Calculations on CdSnO2 (No. 99) with DFT-LDA yield a lowest zone-center optical phonon frequency (negative if imaginary) of 115.8 cm^-1. With rev-vdW-DF2, we obtain for SiH (No. 164) (-3% equibiaxial strain in (0001), other strain components zero) a lowest zone-center optical phonon frequency (negative if imaginary) of 406.6 cm^-1. Calculations on SiSn (No. 166) with MACE-MPA-0 (machine-learned potential) yield a lowest zone-center optical phonon frequency (negative if imaginary) of 67.71 cm^-1. With PET-OMAD-S (machine-learned potential), we obtain for CaGaGeH (P3m1) (+1% biaxial strain in the (0001) plane) a lowest zone-center optical phonon frequency (negative if imaginary) of 141.8 cm^-1. Calculations on BPS4 (No. 23) (biaxial ε∥ = +2.4%, (001) plane) with CHGNet 0.3.0+D3(BJ) (machine-learned potential) (remark: doubtful: it relaxed to a cell whose proportions differ from the given one's by over 8%) yield a lowest zone-center optical phonon frequency (negative if imaginary) of 51.30 cm^-1. Calculations on ZnNiCd2F8 (No. 71) with PET-OMat-S (machine-learned potential) yield a lowest zone-center optical phonon frequency (negative if imaginary) of 36.88 cm^-1. With PET-MAD-S 1.6 (machine-learned potential), we obtain for TaNb5Bi6 (No. 8) a lowest zone-center optical phonon frequency (negative if imaginary) of 56.16 cm^-1. With PBEsol+U, we obtain for MgTiO3 (R3m) a lowest zone-center optical phonon frequency (negative if imaginary) of -111.6 cm^-1. Calculations on Ta2SiGe (Pmm2) with r2SCAN meta-GGA yield a lowest zone-center optical phonon frequency (negative if imaginary) of 126.7 cm^-1. With MACE-MPA-0 (machine-learned potential), we obtain for RbAu5 (No. 191) a lowest zone-center optical phonon frequency (negative if imaginary) of 51.32 cm^-1. Calculations on InCu7O4 (No. 12) with MACE-MPA-0+D3(BJ) (machine-learned potential) yield a lowest zone-center optical phonon frequency (negative if imaginary) of 25.05 cm^-1. With PET-OMat-S (machine-learned potential), we obtain for Ti3TaCo8 (R3m) a lowest zone-center optical phonon frequency (negative if imaginary) of 33.82 cm^-1. With PET-OMAD-S+D3(BJ) (machine-learned potential), we obtain for Al3P2As (No. 44) a lowest zone-center optical phonon frequency (negative if imaginary) of 97.02 cm^-1. With PBE+D3(BJ), we obtain for ZrCl4 (No. 13) (at the lattice parameters of SnCl4) a lowest zone-center optical phonon frequency (negative if imaginary) of 43.60 cm^-1, a one-third of the trace of the high-frequency dielectric tensor of 3.415 and a static refractive index n(0) averaged over directions of 1.848. Calculations on GaAl5P3As3 (No. 156) (+2% equibiaxial strain in (0001), other strain components zero) with r2SCAN meta-GGA yield a lowest zone-center optical phonon frequency (negative if imaginary) of 52.72 cm^-1, a one-third of the trace of the high-frequency dielectric tensor of 8.306 and a static refractive index n(0) averaged over directions of 2.882. Calculations on InGa3As4 (Amm2) with DFT (PBE) yield a lowest zone-center optical phonon frequency (negative if imaginary) of 46.12 cm^-1.